DFT results

At the N12 level, Pb4SnS3Se2 (space group I4/mmm, tetragonal) (under uniaxial strain of +1% in the [110] direction) shows a strain-induced change in total energy of 0.886 meV per atom and a σ (uniaxial, tension positive) of 1.164 GPa. According to GFN1-xTB (tight binding), Pt7Cu (space group Fm-3m, cubic) ((001) biaxial strain, ε = +3%) has a strain-induced change in total energy of 9.734 meV per atom and a mean in-plane stress (negative in compression) of 2.258 GPa. At the DFT-PBEsol level, CuAl8 (space group I4/mmm, tetragonal) ((001) biaxial strain, ε = +2%) (remark: doubtful) shows a strain-induced change in total energy of 7.322 meV per atom. According to SevenNet-0+D3(BJ) (machine-learned potential), InSb3S2Te4 (space group Pm, monoclinic) (biaxially strained by +2% in the (001) plane, cell otherwise fixed) has a strain-induced change in total energy of 5.361 meV per atom and a mean in-plane stress (negative in compression) of 1.465 GPa.